harmonic transition-state theory on rev-vdW-DF2 gives the NH* + O* → OH* + N* step on the Co/Si-terminated (100) facet of CoSi (remark: this method missed its lab check on barriers) a 200 °C forward rate constant per site at unit coverages, log10(k/s⁻¹) of 3.5, a 300 °C forward rate constant per site at unit coverages, log10(k/s⁻¹) of 5.2, a 400 °C forward rate constant per site at unit coverages, log10(k/s⁻¹) of 6.4 and a log10 of the reverse rate constant in s⁻¹ at 300 °C, per site at unit coverages of 8.9.

r²SCAN+rVV10 predicts that the etch step (*O)3SiF + CH3F(g) → (*O)2SiF2 + *OCH3 (CH3F breaking the Si-O back bond) on amorphous SiO2 with a surface OH density of 4.1 nm⁻² (Si center, neighbors before reaction F (1.58 Å), O (1.60 Å), O (1.61 Å) and O (1.63 Å), scission of the 1.63 Å bond, 1.45 nm² cell) (remark: one patch of a glass that a learned potential made; one site of one small amorphous model; the reference surface relaxed to a lower form; the surface is metastable, as it has a lower form) has a zero-point energy correction to the barrier relative to the adsorbed reactant of -0.06 eV, a zero-point energy correction to the TS energy with respect to the isolated reactants of -0.03 eV, a zero-point energy term in the adsorption energy of the pre-reaction complex of 0.03 eV and a vibrational zero-point correction to the product energy with respect to the infinitely separated reactants of 0.04 eV.

CCSD(T)//ωB97X-D3(BJ) predicts that the electron-attachment-induced fragmentation of vapor-phase FeF(CO) into Fe(CO)⁻ and neutral F (remark: not checked against measurements) has a thermochemical reaction threshold ΔE(0 K) of 4.63 eV.

r2SCAN meta-GGA predicts that an O atom (bonded to 1 Ga and 2 Zn; 1.80 Å from the defect) at interstitial H (charge +1; as a hydroxyl; nearest metals Ga at 2.5 Å, Zn at 2.6 Å, Zn at 2.7 Å, In at 2.7 Å and Zn at 3.1 Å) in InGaZnO4 with an amorphous structure (remark: such values missed their lab check; a learned potential made the glass) has a NQCC C_Q for ¹⁷O of -2.44 MHz and an asymmetry ηQ of the quadrupole coupling tensor of 0.37.

r2SCAN meta-GGA predicts that an O atom (bonded to 1 In and 2 Ga; 2.70 Å from the defect) at interstitial H (charge -1; as H on metal; nearest metals Ga at 1.7 Å, Ga at 1.8 Å, Ga at 2.3 Å, Ga at 2.8 Å and In at 3.3 Å) in indium gallium oxide (amorphous, 1 In per 5 Ga) (remark: not checked against measurements; a learned potential made the glass; usually not the lowest form at this charge; without the cell's charged background, about 0.2 eV higher per unit of positive charge; with the core hole its sign may differ) has an initial-state O 1s core-level binding energy shift relative to the O average in the defect-free film of -0.27 eV and a defect-induced initial-state shift in the O 1s binding energy of the same atom of -0.36 eV.

ωB97M-V//ωB97X-D3(BJ) predicts that gaseous Ni(MeCp)2 (name: bis(methylcyclopentadienyl)nickel) (remark: not checked against measurements) has an adiabatic electron affinity EA_ad of 0.58 eV.

HSE06 on r²SCAN+rVV10 geometries predicts that an isolated slab with 8 metal-atom layers built from bulk P21/c ZrO2 in the (-101) orientation (-3% equibiaxial strain, adsorbate-free) (remark: not checked against measurements; the k-mesh can miss a band edge) has a mean electron affinity χ of the two faces, referenced to the bulk conduction band minimum of 2.18 eV.

HSE06 on r²SCAN+rVV10 geometries predicts that monoclinic (P21/c) Hf0.5Zr0.5O2 with Sn on 6.25% of the cation sites and uncompensated vacancies on 1.56% of the O sites (stress-free, one quasi-random Hf15Zr15Sn2O63 cell) (remark: not checked against measurements) has a calculated band gap (counting any defect levels) of 3.56 eV.

r²SCAN + Landauer transport gives C at the Σ5 [001] symmetric tilt grain boundary with (310) boundary plane in fcc Ir (interstitial occupancy, solute areal density of 4.28×10¹⁴ cm⁻²) (remark: this method missed its lab check on pure metals' clean boundaries; the functionals differ widely on the added resistance; may not be converged) an excess specific resistance relative to the clean boundary of 0.061 fΩ m², a RA product of 0.850 fΩ m², an average electron reflection coefficient of 63.5 % and a G/A (Landauer) of 0.7466 ×10¹⁵ S/m².

rev-vdW-DF2 predicts that C2H2/Ni(111) has a change in zero-point energy upon adsorption of 0.06 eV, a net charge of the adsorbed species by Bader analysis of -0.58 e, a work function change upon adsorption at one adsorbate per 0.85 nm² of -0.48 eV and a highest adsorbate normal-mode frequency (harmonic approximation) of 2975 cm⁻¹.

DFT (PBEsol) predicts that Mg2Rh intermetallic in No. 139 (remark: not checked against measurements) has an a-axis Drude plasma energy squared of 25.0 eV² and a squared Drude plasma frequency (ħω_p)² along c of 38.5 eV².

optB88-vdW on rev-vdW-DF2 geometries predicts that an ordered monolayer of the carboxylic acid C5H10O2 (R-COOH → RCOO* + ½ H2, R = butyl) on bare Co(0001) (5.44 molecules per nm², 2 per cell) (remark: not checked against measurements; uncertain by about 0.2 μB) has a FM slab spin moment difference, coated minus uncoated of -0.1 μB per molecule.